Simulation summary

We ran r2SCAN on HSE06 geometries on carbon incorporated on the nitrogen sublattice complexed with magnesium incorporated on the aluminum sublattice (C_N–Mg_Al) in aluminium nitride (AlN) (charge -1, spin 1/2, about C3v symmetry, nucleus: Al with 3 N at 1.89 to 1.92 Å and 1 C at 1.91 Å, 1.91 Å from the atom with the most spin, mean of 3 alike) (remark: the isotropic part lacks core polarization) and found that its isotropic hyperfine parameter a for ²⁷Al is -31.8 MHz and its axial part b of the aluminum-27 hyperfine interaction (A∥ = A_iso + 2b) is 1.63 MHz. We ran DD-PBE0 on HSE06 geometries on carbon incorporated on the oxygen sublattice complexed with chlorine incorporated on the oxygen sublattice (C_O–Cl_O) in α-aluminium oxide (R3̄c, no. 167) (charge 0, spin 1/2, about C1 symmetry, nucleus: Al with 5 O at 1.86 to 2.08 Å and 1 C at 1.90 Å, 1.9 Å from the atom with the most spin) (remark: the isotropic part lacks core polarization) and found that its isotropic hyperfine parameter a for ²⁷Al is -16.7 MHz and its axial part b of the aluminum-27 hyperfine interaction (A∥ = A_iso + 2b) is 3.81 MHz.